Calculations on an O atom (bonded to 4 Zn; 3.27 Å from the defect) at interstitial H (charge +1; as a hydroxyl; nearest metals Zn at 2.4 Å, Zn at 2.5 Å, Zn at 2.7 Å, Ga at 2.9 Å and In at 2.9 Å) in amorphous multicomponent oxide with In, Ga and Zn cations in a mole ratio of 1:3:6 with HSE06 on r2SCAN geometries (remark: such values missed their lab check; a learned potential made the glass) yield a NQCC C_Q for ¹⁷O of -0.49 MHz.
With transition-state theory on ωB97M-V//r2SCAN+rVV10, we obtain for the reaction [C4H7O2]* + Ru(tmm)(CO)3 → [C4H7O2]Ru(tmm)(CO)2* + CO (Ru(tmm)(CO)3 = tricarbonyl(trimethylenemethane)ruthenium) at a full inhibitor layer of butanoic acid (bound by nPrCOOH + OH* → C4H7O2* + H2O; 3.4 per nm²), less one molecule per cell, on amorphous SiO2 with 4.1 OH per nm² (1.45 nm² cell, gas at 10 Pa) (remark: not checked against measurements; an unconfirmed saddle; one patch of a glass that a learned potential made; the slab has a lower form; with estimated vibrations) a log10 of the surface reaction rate constant relative to the adsorbed state, k in s⁻¹, T = 250 °C of -3.2.
With DFT (LDA), we obtain for TiO₂ in the rutile structure with Al on 1 of the Ti sites and H on 1 of the interstitial sites in 8 formula units (+2% biaxially strained (110) film, most favorable arrangement found, P1 structure, a ≤ b in the ideal rutile setting) (remark: the same calculation in PBEsol on the r2SCAN+rVV10 structure missed its lab check) an ion-clamped dielectric constant in the a direction of 6.38, a high-frequency dielectric constant along b of 6.43 and a high-frequency dielectric constant along c of 7.43.
Calculations on gaseous GeBr3I (name: tribromoiodogermane) with CCSD(T)//ωB97X-D3(BJ) yield a vertical ionisation energy (VIE) of 10.03 eV.
Calculations on an individual N atom on a suspended, defect-free hexagonal bilayer SiO₂ membrane with RPBE-D3(0) on r2SCAN+rVV10 geometries (remark: r2SCAN+rVV10 missed the one such barrier measured; partly strain, at r2SCAN+rVV10's lattice constant) yield an E(TS) − E(sheet) − E(free atom) for passage through the sheet of 0.36 eV and an energy relative to ½ N2 (at the transition state for passing through) of 5.40 eV.
With DFT-PBEsol, we obtain for Zn at the (101̄2)[12̄10] symmetric tilt grain boundary of hcp Ru (one solute per 0.69 nm² of boundary area) (remark: the same calculation in r2SCAN missed its lab check) a minimum segregation energy over all sites, relative to a substitutional site in bulk Ru (negative if bound) of -0.59 eV.
Calculations on N₂O adsorbed on H-terminated Ge(100)-(2×1) with one H per dimer atom (molecular adsorbate, areal density 0.78 nm⁻²) with ωB97M-V//r2SCAN+rVV10 (remark: not checked against measurements) yield an adsorption energy (negative if bound) of -0.23 eV.
With RPBE, we obtain for substitutional Al (Ni site) at the 1/2⟨110⟩ dislocation of edge character in cubic Ni (space group Fm3̄m, cubic) (b = 1/2⟨110⟩, ξ ∥ ⟨112⟩, (111) glide plane, defect repeated periodically every 8.7 Å along the line) a distance between Al and its closest neighboring atom in the bulk of 2.53 Å, a Lowdin charge of Al, bulk of -0.90 e and a Hirshfeld moment on the Al atom in the bulk crystal of 0.06 Bohr magnetons.
Calculations on Fe in an interstitial position (Feᵢ) in Si-I (total magnetization (μB): 3 for q = +1, 2 for q = 0) with HISS (remark: this level is far from its measurements; such values missed their lab check) yield a relaxation energy in charge state +1, from the equilibrium geometry of charge state 0 of 0.12 eV, a Huang–Rhys factor on the q = +1 potential energy surface, starting from the q = 0 structure of 4.2, a ħΩ (charge +1, +1/0 configuration coordinate) of 29 meV, a relaxation energy in charge state 0, from the equilibrium geometry of charge state +1 of 0.12 eV, a Huang–Rhys factor on the q = 0 potential energy surface, starting from the q = +1 structure of 4.0 and a ħΩ (charge 0, +1/0 configuration coordinate) of 29 meV.
Calculations on rhombohedral ZrCl (space group R3̄m, rhombohedral) with PBEsol + Boltzmann transport with electron-phonon scattering (remark: the same calculation in r2SCAN missed its lab check on Hall coefficients for a constant mean free path; without dispersion, so weakly bound layers or chains may lie too far apart; the lattice has imaginary phonons at 295 K in one or more functionals; so anisotropic that a polycrystal's value can lie far from the mean; numerically unsure, as it hardly conducts in one direction; the functionals disagree on the Hall coefficient's sign) yield an ordinary low-field Hall coefficient R_H for B ∥ a at 295 K (negative for electrons) of -27.8 ×10⁻¹⁰ m³/C, a weak-field ordinary Hall constant at 295 K for a c-axis field (positive if hole-like) of 40.7 ×10⁻¹⁰ m³/C and a 295 K ordinary Hall coeff. (low field, avg. over directions, − for electrons, + for holes) of -4.94 ×10⁻¹⁰ m³/C.
With rev-vdW-DF2, we obtain for CH₃CH₂CHC on the (110) surface of molybdenum (remark: this method missed its lab check; some starts fell apart, so it may be short-lived) a formation energy relative to CH₄(g) and H₂(g) of 2.25 eV.
With rev-vdW-DF2, we obtain for Sb(OEt)3 adsorbed on bare Cu(111) (molecular adsorbate, areal density 0.67 nm⁻²) (remark: partly dissociated, with a bond stretched by over 18%) a minimum Sb-Cu distance between adsorbate Sb and surface Cu of 2.51 Å.